Relaxed structures from a DFT study of In on Si's site at the Si core of the basal 90° Shockley partial in SiC (P63mc)

They can include metastable forms and reference structures, such as a clean host or a free molecule. Learned potentials proposed many of the starting structures, and made any amorphous part.

The defect in the dipole's cell (C448InSi447, charge -1), relaxed in r2SCAN:
896
Lattice="19.5304 -20.1947 -1.4829 17.7455 20.1947 1.5496 0 0 12.3107" pbc="T T T"
C 7.011 -2.977 -0.085
Si 5.333 -2.253 -0.104
C 19.11 -17.97 -0.037
Si 20.905 -17.346 -0.037
C 20.987 -15.452 -0.012
C 15.695 -15.424 -0.017
Si 17.465 -14.802 -0.01
Si 22.778 -14.828 -0.004
C 17.502 -12.908 0.012
C 22.816 -12.923 0.023
Si 15.737 -12.277 0.013
Si 21.043 -12.287 0.021
Si 26.389 -12.315 0.046
C 10.432 -10.403 0.026
C 15.737 -10.396 0.032
C 21.052 -10.393 0.04
Si 13.962 -9.779 0.032
Si 19.272 -9.761 0.041
C 8.648 -7.946 0.004
Si 10.42 -7.355 0.037
C 31.813 -5.317 0.028
Si 6.935 -4.851 -0.034
Si 28.178 -4.571 0.039
C 33.737 -2.811 -0.009
C 28.168 -2.601 0.004
Si 31.967 -2.146 -0.023
C 26.399 -10.398 0.053
Si 24.619 -9.749 0.05
C 13.941 -7.899 0.051
C 19.249 -7.865 0.061
C 24.615 -7.834 0.067
C 29.973 -7.826 0.053
Si 15.696 -7.259 0.06
Si 21.021 -7.232 0.067
Si 26.399 -7.178 0.069
C 10.412 -5.505 0.061
C 15.644 -5.375 0.086
C 20.966 -5.343 0.09
C 26.383 -5.261 0.084
Si 12.139 -4.818 0.084
Si 17.392 -4.727 0.092
Si 22.736 -4.696 0.098
C 12.084 -2.933 0.132
C 17.276 -2.835 0.117
C 22.618 -2.808 0.128
Si 15.482 -2.218 0.126
Si 20.794 -2.185 0.122
Si 26.213 -2.067 0.137
C 20.572 -0.302 0.141
Si 18.768 0.325 0.13
Si 10.321 -2.406 0.156
C 15.252 -0.333 0.153
Si 13.427 0.279 0.198
Si 23.999 0.348 0.199
C 25.823 -0.215 0.306
C 9.896 -0.572 0.452
C 8.309 -0.557 1.1
C 29.634 -0.197 1.31
C 4.437 -2.874 1.447
Si 7.89 -2.39 1.441
Si 2.714 -2.213 1.449
C 2.933 -0.318 1.41
Si 4.76 0.293 1.364
Si 31.416 0.388 1.425
C 4.94 2.184 1.429
Si 6.779 2.767 1.438
Si 18.251 -17.333 1.504
C 23.659 -15.472 1.531
C 18.333 -15.441 1.525
Si 14.836 -14.777 1.526
Si 20.113 -14.813 1.531
C 14.861 -12.893 1.549
Si 13.092 -12.274 1.55
Si 7.767 -7.349 1.537
C 7.779 -5.492 1.52
C 31.002 -2.76 1.53
Si 34.67 -2.184 1.524
Si 29.208 -2.047 1.503
C 34.884 -0.291 1.486
Si 36.686 0.333 1.498
C 31.6 2.275 1.494
Si 33.367 2.882 1.508
C 6.821 4.676 1.494
C 28.177 4.864 1.537
Si 29.945 5.446 1.537
Si 10.429 10.439 1.545
C 15.799 12.31 1.53
C 21.097 12.289 1.533
Si 17.583 12.933 1.527
Si 22.871 12.889 1.533
Si 12.241 12.976 1.529
C 17.644 14.825 1.505
C 22.908 14.766 1.51
Si 14.098 15.487 1.503
Si 19.435 15.453 1.5
C 19.555 17.35 1.468
Si 17.812 17.996 1.468
C 20.154 -12.914 1.555
C 25.489 -12.946 1.578
Si 18.384 -12.283 1.555
Si 23.713 -12.296 1.567
C 13.089 -10.405 1.567
C 18.389 -10.395 1.575
C 23.725 -10.392 1.584
Si 11.314 -9.802 1.566
Si 16.614 -9.765 1.575
Si 21.942 -9.756 1.584
Si 27.291 -9.747 1.596
C 11.303 -7.94 1.577
C 16.588 -7.875 1.596
C 21.927 -7.854 1.603
C 27.296 -7.821 1.603
Si 13.054 -7.296 1.592
Si 18.351 -7.243 1.603
Si 23.706 -7.212 1.609
Si 29.079 -7.169 1.591
C 13.019 -5.422 1.619
C 18.294 -5.356 1.626
C 23.663 -5.316 1.631
C 29.093 -5.237 1.579
Si 9.542 -4.916 1.601
Si 14.752 -4.751 1.629
Si 20.053 -4.714 1.633
Si 30.924 -4.658 1.564
Si 25.444 -4.647 1.634
C 10.508 2.085 1.648
Si 12.302 2.769 1.647
Si 17.694 2.837 1.643
Si 22.949 2.861 1.649
Si 28.189 3.004 1.552
C 12.235 4.673 1.605
C 17.61 4.727 1.612
C 22.919 4.76 1.608
Si 8.627 5.287 1.561
Si 14.019 5.332 1.604
Si 19.378 5.364 1.607
Si 24.659 5.469 1.594
C 8.636 7.219 1.556
C 13.99 7.24 1.579
C 19.336 7.259 1.582
C 24.629 7.339 1.595
C 29.958 7.32 1.559
Si 12.203 7.865 1.57
Si 17.558 7.88 1.578
Si 22.863 7.907 1.582
Si 28.186 7.933 1.562
C 12.205 9.778 1.551
C 17.548 9.772 1.557
C 22.85 9.779 1.561
Si 15.775 10.408 1.551
Si 21.086 10.402 1.554
Si 26.397 10.383 1.563
C 9.557 -3.085 1.666
C 14.651 -2.859 1.662
C 19.932 -2.822 1.658
C 25.347 -2.753 1.675
Si 12.868 -2.259 1.681
Si 18.126 -2.2 1.657
Si 23.48 -2.167 1.679
C 17.916 -0.316 1.671
C 23.203 -0.305 1.738
Si 16.105 0.31 1.683
Si 21.411 0.341 1.689
C 15.93 2.202 1.651
C 21.203 2.231 1.672
C 12.576 -0.377 1.764
C 26.537 2.314 1.82
Si 10.705 0.186 1.891
Si 26.64 0.504 1.923
Si 7.492 0.207 2.747
Si 28.85 0.53 2.83
C 5.62 -0.359 2.875
C 19.112 -17.97 3.04
Si 20.906 -17.346 3.041
Si 6.934 -4.851 3.044
C 7.011 -2.977 2.993
Si 5.333 -2.253 2.973
C 32.246 -0.263 2.978
Si 2.075 0.321 2.957
Si 34.04 0.35 3.021
C 7.685 2.105 2.967
C 2.246 2.213 2.98
C 34.216 2.24 3.045
Si 4.058 2.826 2.975
Si 5.931 5.332 3.034
C 14.976 14.841 3.045
C 20.289 14.81 3.044
Si 22.07 15.423 3.04
Si 16.778 15.466 3.039
C 16.897 17.364 3.013
C 20.988 -15.452 3.066
C 15.697 -15.424 3.061
Si 17.467 -14.802 3.068
Si 22.779 -14.827 3.073
C 17.503 -12.908 3.09
C 22.817 -12.923 3.1
Si 15.738 -12.277 3.09
Si 21.043 -12.287 3.098
Si 26.389 -12.315 3.124
C 10.43 -10.413 3.1
C 15.738 -10.396 3.11
C 21.053 -10.393 3.118
C 26.399 -10.399 3.131
Si 13.964 -9.779 3.109
Si 19.272 -9.761 3.118
Si 24.619 -9.749 3.128
C 8.649 -7.946 3.083
C 13.942 -7.899 3.128
C 19.249 -7.866 3.138
C 24.615 -7.835 3.144
C 29.973 -7.826 3.131
Si 10.421 -7.354 3.115
Si 15.696 -7.259 3.138
Si 21.021 -7.233 3.145
Si 26.399 -7.179 3.146
C 10.412 -5.504 3.139
C 31.814 -5.318 3.105
Si 28.18 -4.575 3.117
C 33.739 -2.812 3.069
C 28.171 -2.606 3.085
Si 31.969 -2.149 3.055
C 29.053 2.38 3.059
Si 9.544 2.692 3.139
Si 30.79 2.937 3.051
C 9.527 4.626 3.119
C 14.932 4.711 3.149
C 25.541 4.831 3.128
C 30.819 4.815 3.071
Si 11.319 5.297 3.133
Si 16.708 5.354 3.145
Si 22.029 5.379 3.141
Si 27.296 5.463 3.083
C 11.309 7.22 3.111
C 16.668 7.253 3.12
C 21.989 7.27 3.122
C 27.293 7.331 3.095
Si 9.53 7.866 3.095
Si 14.884 7.873 3.115
Si 20.217 7.883 3.119
Si 25.517 7.925 3.115
C 9.536 9.788 3.084
C 14.881 9.773 3.093
C 20.205 9.77 3.097
C 25.513 9.786 3.108
Si 13.104 10.417 3.087
Si 18.437 10.404 3.092
Si 23.738 10.39 3.097
C 13.126 12.329 3.07
C 18.456 12.301 3.069
C 23.739 12.264 3.078
Si 14.919 12.945 3.065
Si 20.233 12.92 3.067
C 15.644 -5.375 3.163
C 20.965 -5.344 3.168
C 26.383 -5.261 3.162
Si 12.139 -4.818 3.162
Si 17.392 -4.727 3.169
Si 22.735 -4.699 3.178
C 12.083 -2.932 3.21
C 17.275 -2.835 3.194
C 22.614 -2.812 3.212
Si 10.321 -2.406 3.233
Si 15.481 -2.218 3.203
Si 20.791 -2.188 3.201
Si 26.218 -2.085 3.223
C 15.252 -0.333 3.231
C 20.566 -0.307 3.223
Si 18.764 0.323 3.211
C 13.241 2.171 3.199
C 18.584 2.215 3.192
C 23.862 2.254 3.192
Si 15.015 2.818 3.185
Si 20.335 2.852 3.192
Si 25.58 2.956 3.202
C 20.268 4.74 3.154
Si 13.426 0.279 3.276
Si 24.043 0.362 3.275
C 25.83 -0.246 3.4
C 9.896 -0.572 3.53
C 8.309 -0.557 4.178
C 29.645 -0.206 4.396
Si 4.76 0.293 4.442
C 4.437 -2.874 4.524
Si 7.89 -2.39 4.519
Si 2.713 -2.213 4.527
C 2.933 -0.317 4.487
Si 31.425 0.384 4.508
C 4.94 2.184 4.506
Si 6.779 2.767 4.516
C 19.555 17.35 4.546
Si 17.812 17.996 4.546
C 18.01 19.892 4.519
Si 18.256 -17.333 4.582
C 23.659 -15.472 4.608
C 18.335 -15.441 4.603
Si 14.836 -14.777 4.603
Si 20.114 -14.812 4.608
C 14.86 -12.893 4.625
C 20.154 -12.914 4.632
Si 13.091 -12.273 4.626
Si 18.385 -12.283 4.632
Si 23.713 -12.296 4.645
C 13.09 -10.405 4.643
Si 11.314 -9.806 4.641
Si 7.767 -7.347 4.614
C 7.779 -5.491 4.597
Si 30.926 -4.661 4.642
C 31.005 -2.764 4.608
Si 34.671 -2.185 4.602
Si 29.213 -2.054 4.584
C 34.886 -0.292 4.565
Si 36.687 0.333 4.576
C 31.612 2.272 4.58
Si 33.375 2.881 4.59
Si 28.172 3.011 4.598
C 6.821 4.676 4.572
C 28.179 4.865 4.613
Si 8.627 5.287 4.639
Si 29.948 5.447 4.612
C 8.636 7.219 4.633
C 29.955 7.319 4.634
Si 12.203 7.865 4.648
Si 28.178 7.92 4.636
C 12.205 9.778 4.629
C 17.548 9.773 4.634
C 22.855 9.769 4.638
Si 10.429 10.439 4.622
Si 15.775 10.408 4.629
Si 21.088 10.397 4.632
Si 26.399 10.385 4.643
C 15.799 12.31 4.608
C 21.099 12.286 4.61
Si 17.584 12.932 4.604
Si 22.871 12.888 4.611
Si 12.241 12.975 4.606
C 17.644 14.825 4.582
C 22.908 14.766 4.588
Si 14.099 15.486 4.58
Si 19.435 15.453 4.577
C 25.489 -12.947 4.655
C 18.39 -10.395 4.652
C 23.725 -10.392 4.662
Si 16.614 -9.765 4.653
Si 21.942 -9.757 4.662
Si 27.291 -9.748 4.673
C 11.303 -7.943 4.653
C 16.588 -7.875 4.673
C 21.927 -7.855 4.681
C 27.296 -7.822 4.681
Si 13.054 -7.297 4.669
Si 18.351 -7.244 4.68
Si 23.706 -7.214 4.687
Si 29.079 -7.171 4.669
C 13.019 -5.423 4.697
C 18.293 -5.357 4.704
C 23.663 -5.319 4.709
C 29.094 -5.239 4.657
Si 9.542 -4.915 4.678
Si 14.752 -4.752 4.707
Si 20.052 -4.715 4.711
Si 25.443 -4.653 4.714
C 9.557 -3.084 4.743
C 14.65 -2.859 4.739
C 19.929 -2.825 4.736
Si 18.123 -2.202 4.735
C 10.507 2.085 4.726
C 15.928 2.202 4.731
C 21.24 2.229 4.728
C 26.432 2.386 4.742
Si 12.301 2.769 4.725
Si 17.69 2.838 4.723
Si 22.984 2.872 4.721
C 12.234 4.673 4.682
C 17.609 4.728 4.691
C 22.917 4.761 4.686
Si 14.018 5.332 4.681
Si 19.376 5.367 4.686
Si 24.664 5.43 4.666
C 13.99 7.24 4.656
C 19.334 7.261 4.661
C 24.641 7.304 4.654
Si 17.556 7.881 4.656
Si 22.867 7.893 4.655
C 25.345 -2.761 4.755
Si 12.868 -2.26 4.759
Si 23.483 -2.161 4.751
C 12.575 -0.377 4.841
C 17.913 -0.318 4.75
C 23.213 -0.284 4.804
Si 16.102 0.309 4.762
Si 21.415 0.337 4.763
Si 10.704 0.186 4.969
Si 26.625 0.54 4.965
Si 7.492 0.207 5.825
Si 28.841 0.546 5.885
C 5.62 -0.359 5.952
Si 2.075 0.321 6.035
C 7.685 2.105 6.045
C 19.112 -17.97 6.12
Si 20.906 -17.346 6.119
C 20.988 -15.452 6.144
C 15.697 -15.423 6.137
Si 17.467 -14.801 6.144
Si 6.934 -4.851 6.122
C 7.011 -2.977 6.07
C 33.74 -2.813 6.148
Si 5.333 -2.253 6.051
Si 31.971 -2.15 6.133
C 32.25 -0.266 6.059
Si 34.044 0.349 6.1
C 2.245 2.213 6.058
C 34.225 2.239 6.123
C 29.023 2.393 6.114
Si 4.058 2.826 6.053
Si 30.779 2.941 6.118
C 30.818 4.817 6.147
Si 5.931 5.332 6.112
C 13.126 12.328 6.148
C 18.457 12.301 6.147
Si 14.919 12.945 6.143
Si 20.234 12.919 6.145
C 14.976 14.841 6.123
C 20.289 14.809 6.121
Si 22.07 15.423 6.117
Si 16.778 15.466 6.117
C 16.898 17.363 6.091
Si 22.779 -14.828 6.151
C 17.503 -12.908 6.167
C 22.817 -12.923 6.178
Si 15.739 -12.276 6.167
Si 21.043 -12.288 6.176
Si 26.389 -12.315 6.202
C 10.43 -10.412 6.176
C 15.738 -10.396 6.187
C 21.052 -10.393 6.196
C 26.399 -10.399 6.208
Si 13.964 -9.779 6.186
Si 19.272 -9.761 6.196
Si 24.619 -9.75 6.206
C 8.649 -7.945 6.157
C 13.942 -7.899 6.205
C 19.249 -7.865 6.216
C 24.616 -7.836 6.222
C 29.973 -7.827 6.209
Si 10.421 -7.354 6.19
Si 15.696 -7.259 6.215
Si 21.021 -7.233 6.223
Si 26.4 -7.181 6.223
C 10.412 -5.504 6.215
C 15.643 -5.375 6.241
C 20.965 -5.343 6.245
C 26.385 -5.265 6.238
C 31.814 -5.319 6.184
Si 12.139 -4.818 6.239
Si 17.391 -4.728 6.247
Si 28.179 -4.577 6.194
C 28.171 -2.607 6.16
Si 9.544 2.692 6.217
Si 25.57 2.969 6.249
C 9.527 4.626 6.196
C 14.93 4.711 6.227
C 20.271 4.739 6.229
C 25.542 4.834 6.209
Si 11.319 5.297 6.211
Si 16.706 5.355 6.223
Si 22.03 5.379 6.222
Si 27.299 5.463 6.163
C 11.31 7.22 6.189
C 16.667 7.254 6.198
C 21.993 7.268 6.198
C 27.295 7.328 6.174
Si 9.53 7.866 6.173
Si 14.883 7.874 6.192
Si 20.218 7.884 6.196
Si 25.519 7.912 6.187
C 9.537 9.787 6.162
C 14.88 9.773 6.171
C 20.206 9.769 6.175
C 25.512 9.777 6.181
Si 13.104 10.417 6.165
Si 18.438 10.404 6.169
Si 23.738 10.386 6.174
C 23.739 12.262 6.155
Si 22.735 -4.697 6.253
C 12.084 -2.932 6.288
C 17.274 -2.837 6.272
C 22.615 -2.806 6.283
Si 10.321 -2.406 6.311
Si 15.48 -2.219 6.281
Si 20.79 -2.189 6.277
Si 26.221 -2.079 6.292
C 15.25 -0.334 6.309
C 20.569 -0.306 6.297
Si 18.766 0.322 6.286
C 13.238 2.171 6.277
C 18.598 2.215 6.262
C 23.863 2.258 6.27
Si 15.011 2.819 6.262
Si 20.354 2.851 6.259
Si 13.425 0.279 6.354
Si 24.049 0.367 6.354
C 25.846 -0.227 6.463
C 9.896 -0.572 6.607
C 8.309 -0.557 7.256
C 29.626 -0.196 7.461
Si 4.76 0.293 7.519
C 4.437 -2.874 7.602
Si 7.89 -2.39 7.596
Si 2.714 -2.213 7.604
C 2.933 -0.318 7.565
C 34.887 -0.292 7.644
Si 31.417 0.387 7.579
C 4.94 2.184 7.584
C 31.613 2.274 7.642
Si 6.779 2.767 7.593
C 6.821 4.676 7.649
C 19.556 17.35 7.623
Si 17.812 17.996 7.624
C 18.01 19.892 7.597
Si 18.251 -17.333 7.66
C 23.659 -15.472 7.686
C 18.333 -15.441 7.681
Si 14.839 -14.774 7.68
Si 20.113 -14.812 7.686
C 14.863 -12.891 7.702
C 20.154 -12.914 7.71
C 25.489 -12.947 7.733
Si 13.094 -12.272 7.703
Si 18.385 -12.283 7.71
Si 23.713 -12.296 7.723
C 13.09 -10.403 7.72
C 18.389 -10.395 7.73
C 23.725 -10.392 7.74
Si 11.314 -9.801 7.716
Si 16.613 -9.765 7.731
Si 21.942 -9.757 7.739
C 11.303 -7.939 7.729
Si 7.767 -7.348 7.691
Si 13.054 -7.297 7.746
Si 29.079 -7.171 7.747
C 7.779 -5.491 7.675
C 29.093 -5.239 7.734
Si 30.924 -4.659 7.72
C 31.002 -2.76 7.686
Si 34.671 -2.185 7.68
Si 29.208 -2.049 7.658
Si 36.687 0.334 7.655
Si 33.376 2.882 7.66
Si 28.176 3.019 7.669
C 28.181 4.871 7.691
Si 8.627 5.287 7.717
Si 29.95 5.45 7.691
C 8.636 7.219 7.711
C 13.99 7.24 7.734
C 19.334 7.26 7.737
C 24.641 7.304 7.728
C 29.956 7.322 7.711
Si 12.203 7.865 7.726
Si 17.556 7.881 7.733
Si 22.868 7.893 7.733
Si 28.179 7.921 7.716
C 12.205 9.778 7.707
C 17.548 9.773 7.712
C 22.855 9.769 7.716
Si 10.429 10.439 7.7
Si 15.775 10.408 7.706
Si 21.088 10.397 7.71
Si 26.399 10.386 7.717
C 15.799 12.31 7.685
C 21.099 12.286 7.688
Si 17.584 12.932 7.682
Si 22.871 12.889 7.689
Si 12.241 12.975 7.685
C 17.644 14.825 7.66
C 22.908 14.766 7.665
Si 14.1 15.485 7.658
Si 19.435 15.453 7.654
Si 27.291 -9.748 7.751
C 16.588 -7.875 7.751
C 21.927 -7.855 7.758
C 27.296 -7.822 7.759
Si 18.351 -7.244 7.758
Si 23.706 -7.214 7.764
C 13.019 -5.422 7.774
C 18.293 -5.357 7.782
C 23.663 -5.32 7.784
Si 9.542 -4.916 7.756
Si 14.752 -4.752 7.785
Si 20.052 -4.716 7.788
Si 25.443 -4.654 7.786
C 9.557 -3.085 7.821
C 14.651 -2.859 7.818
C 19.929 -2.825 7.812
C 25.345 -2.763 7.821
Si 12.868 -2.26 7.837
Si 18.124 -2.202 7.812
Si 23.483 -2.162 7.825
C 17.913 -0.318 7.825
Si 16.103 0.309 7.838
Si 21.416 0.337 7.838
C 10.507 2.085 7.804
C 15.928 2.202 7.803
C 21.242 2.229 7.801
C 26.436 2.39 7.759
Si 12.301 2.769 7.803
Si 17.69 2.838 7.793
Si 22.987 2.872 7.806
C 12.234 4.673 7.76
C 17.609 4.728 7.766
C 22.919 4.761 7.766
Si 14.018 5.332 7.759
Si 19.376 5.367 7.761
Si 24.665 5.43 7.75
C 12.575 -0.377 7.919
C 23.214 -0.285 7.875
Si 10.704 0.186 8.047
Si 26.622 0.547 8.049
Si 7.492 0.207 8.902
C 5.62 -0.359 9.03
Si 28.839 0.565 8.96
C 7.011 -2.977 9.148
Si 5.333 -2.253 9.129
C 32.242 -0.262 9.133
Si 2.075 0.321 9.113
C 7.685 2.105 9.123
C 2.246 2.213 9.136
Si 4.058 2.826 9.131
C 19.11 -17.97 9.196
Si 20.905 -17.346 9.197
C 20.987 -15.452 9.221
C 15.695 -15.423 9.216
Si 17.466 -14.801 9.223
Si 22.778 -14.828 9.229
C 17.502 -12.908 9.245
Si 15.738 -12.276 9.246
C 10.432 -10.402 9.25
C 8.648 -7.946 9.236
Si 6.934 -4.851 9.199
C 33.738 -2.811 9.225
C 28.168 -2.607 9.235
Si 31.968 -2.147 9.211
Si 34.039 0.35 9.177
C 34.215 2.24 9.201
C 29.061 2.406 9.164
Si 30.797 2.949 9.182
C 30.824 4.823 9.222
Si 5.931 5.332 9.19
Si 27.299 5.466 9.245
C 9.537 9.787 9.24
C 14.881 9.773 9.249
Si 13.104 10.417 9.243
Si 18.437 10.404 9.247
C 13.126 12.329 9.226
C 18.456 12.301 9.224
C 23.739 12.265 9.232
Si 14.919 12.945 9.221
Si 20.233 12.92 9.222
C 14.976 14.841 9.201
C 20.289 14.81 9.198
Si 22.07 15.423 9.195
Si 16.779 15.466 9.195
C 16.898 17.363 9.169
C 22.816 -12.923 9.256
Si 21.043 -12.288 9.254
Si 26.389 -12.315 9.28
C 15.737 -10.396 9.265
C 21.052 -10.393 9.274
C 26.399 -10.399 9.286
Si 13.962 -9.779 9.264
Si 19.272 -9.761 9.274
Si 24.619 -9.749 9.284
C 13.941 -7.899 9.283
C 19.249 -7.866 9.294
C 24.615 -7.835 9.299
C 29.973 -7.826 9.287
Si 10.421 -7.355 9.268
Si 15.696 -7.259 9.293
Si 21.021 -7.233 9.3
Si 26.399 -7.179 9.301
C 10.412 -5.505 9.293
C 15.644 -5.375 9.319
C 20.965 -5.344 9.322
C 26.383 -5.262 9.316
C 31.813 -5.317 9.262
Si 12.139 -4.818 9.317
Si 17.392 -4.728 9.325
Si 22.735 -4.699 9.328
Si 28.179 -4.575 9.271
C 17.275 -2.836 9.35
C 18.585 2.215 9.331
Si 9.544 2.692 9.295
Si 15.015 2.818 9.339
Si 20.336 2.851 9.326
Si 25.588 2.955 9.294
C 9.527 4.626 9.274
C 14.932 4.711 9.304
C 20.268 4.74 9.303
C 25.545 4.831 9.289
Si 11.319 5.297 9.289
Si 16.707 5.354 9.3
Si 22.029 5.378 9.303
C 11.309 7.22 9.267
C 16.668 7.253 9.276
C 21.989 7.269 9.274
C 27.294 7.333 9.254
Si 9.531 7.866 9.251
Si 14.884 7.873 9.27
Si 20.217 7.883 9.272
Si 25.517 7.927 9.258
C 20.205 9.77 9.252
C 25.513 9.787 9.254
Si 23.737 10.39 9.252
C 12.084 -2.933 9.366
C 22.615 -2.812 9.355
Si 10.321 -2.406 9.389
Si 15.481 -2.218 9.359
Si 20.791 -2.189 9.353
Si 26.214 -2.09 9.361
C 15.252 -0.333 9.386
C 20.568 -0.308 9.37
Si 13.426 0.279 9.431
Si 18.765 0.323 9.361
Si 24.047 0.357 9.432
C 13.241 2.171 9.354
C 23.868 2.252 9.35
C 25.833 -0.257 9.525
C 9.896 -0.572 9.685
C 8.309 -0.557 10.333
C 29.621 -0.188 10.536
C 2.933 -0.318 10.643
Si 4.76 0.293 10.597
Si 18.25 -17.333 10.737
C 4.438 -2.874 10.68
Si 7.89 -2.39 10.674
Si 2.714 -2.213 10.682
Si 29.204 -2.044 10.733
C 34.885 -0.291 10.72
Si 36.686 0.334 10.731
Si 31.41 0.391 10.657
C 4.94 2.184 10.662
C 26.559 2.283 10.664
C 31.598 2.278 10.726
Si 6.779 2.767 10.671
Si 33.367 2.883 10.743
Si 28.205 3.01 10.721
C 6.821 4.676 10.727
C 17.644 14.825 10.738
C 22.908 14.767 10.743
Si 14.099 15.487 10.736
Si 19.435 15.453 10.732
C 19.556 17.35 10.701
Si 17.812 17.996 10.702
C 18.011 19.892 10.675
C 23.659 -15.472 10.764
C 18.333 -15.441 10.758
Si 14.834 -14.778 10.759
Si 20.113 -14.813 10.764
C 14.86 -12.893 10.781
C 20.153 -12.914 10.788
C 25.489 -12.946 10.811
Si 13.092 -12.273 10.782
Si 18.384 -12.283 10.788
Si 23.713 -12.296 10.801
C 13.089 -10.404 10.799
C 18.389 -10.395 10.808
C 23.725 -10.392 10.818
Si 11.313 -9.803 10.797
Si 16.613 -9.765 10.809
Si 21.942 -9.756 10.817
Si 27.291 -9.747 10.829
C 11.303 -7.94 10.808
C 16.588 -7.875 10.829
C 21.927 -7.854 10.836
C 27.296 -7.821 10.836
Si 7.767 -7.348 10.769
Si 13.054 -7.297 10.824
Si 18.351 -7.243 10.836
Si 23.706 -7.212 10.842
Si 29.079 -7.169 10.824
C 7.779 -5.491 10.753
C 29.092 -5.237 10.812
Si 9.542 -4.916 10.834
Si 30.923 -4.656 10.797
C 30.999 -2.757 10.763
Si 34.67 -2.184 10.757
C 12.235 4.673 10.838
C 17.61 4.727 10.844
C 22.919 4.759 10.842
C 28.183 4.87 10.77
Si 8.627 5.287 10.794
Si 14.019 5.332 10.837
Si 19.378 5.364 10.84
Si 24.657 5.473 10.816
Si 29.949 5.45 10.767
C 8.636 7.219 10.789
C 13.99 7.24 10.812
C 19.336 7.259 10.816
C 24.628 7.342 10.784
C 29.96 7.323 10.787
Si 12.203 7.865 10.803
Si 17.558 7.88 10.811
Si 22.863 7.908 10.805
Si 28.187 7.935 10.79
C 12.206 9.778 10.784
C 17.548 9.772 10.789
C 22.849 9.78 10.793
Si 10.429 10.439 10.778
Si 15.775 10.408 10.784
Si 21.085 10.402 10.788
Si 26.397 10.384 10.797
C 15.799 12.31 10.763
C 21.097 12.289 10.766
Si 17.584 12.932 10.76
Si 22.871 12.889 10.767
Si 12.241 12.976 10.762
C 13.019 -5.423 10.852
C 18.294 -5.356 10.859
C 23.663 -5.317 10.862
Si 14.752 -4.752 10.862
Si 20.053 -4.714 10.866
Si 25.444 -4.649 10.867
C 9.557 -3.085 10.899
C 14.651 -2.859 10.895
C 19.932 -2.823 10.891
C 25.347 -2.757 10.905
Si 12.868 -2.26 10.914
Si 18.126 -2.201 10.89
Si 23.482 -2.169 10.898
C 17.916 -0.316 10.904
C 23.206 -0.307 10.942
Si 16.105 0.31 10.916
Si 21.413 0.34 10.912
C 10.508 2.085 10.881
C 15.931 2.202 10.883
C 21.205 2.23 10.856
Si 12.302 2.769 10.881
Si 17.694 2.837 10.872
Si 22.951 2.858 10.878
C 12.576 -0.377 10.997
Si 10.705 0.186 11.125
Si 26.634 0.51 11.103
Si 7.492 0.207 11.98
C 5.62 -0.359 12.108
Si 28.826 0.542 12.053
C 32.242 -0.261 12.209
Si 2.075 0.321 12.19
C 7.685 2.105 12.201
C 2.245 2.213 12.213
Si 4.058 2.826 12.209
C 16.897 17.364 12.246
Si 34.038 0.35 12.253
C 34.215 2.24 12.278
C 29.013 2.391 12.272
Si 30.768 2.941 12.275
C 30.816 4.817 12.303
Si 5.931 5.332 12.267
Si 27.308 5.506 12.318
C 11.31 7.22 12.344
C 27.321 7.366 12.33
Si 9.53 7.866 12.328
Si 14.884 7.873 12.348
Si 25.519 7.905 12.342
C 9.536 9.788 12.317
C 14.881 9.773 12.326
C 20.204 9.771 12.33
C 25.511 9.778 12.336
Si 13.104 10.417 12.32
Si 18.437 10.404 12.325
Si 23.738 10.389 12.33
C 13.126 12.329 12.303
C 18.456 12.301 12.302
C 23.739 12.264 12.311
Si 14.919 12.946 12.299
Si 20.232 12.921 12.3
C 14.976 14.842 12.278
C 20.289 14.811 12.277
Si 22.07 15.423 12.273
Si 16.778 15.466 12.273
C 13.241 2.171 12.432
C 18.592 2.216 12.417
C 23.637 2.153 12.426
Si 9.544 2.692 12.372
Si 15.016 2.818 12.417
Si 20.348 2.849 12.414
In 25.575 2.976 12.396
C 9.527 4.626 12.352
C 14.932 4.711 12.382
C 20.271 4.739 12.384
C 25.542 5.076 12.355
Si 11.32 5.297 12.367
Si 16.708 5.353 12.378
Si 22.033 5.381 12.377
C 16.669 7.253 12.353
C 21.996 7.274 12.353
Si 20.221 7.884 12.351
C 18.01 19.892 13.752
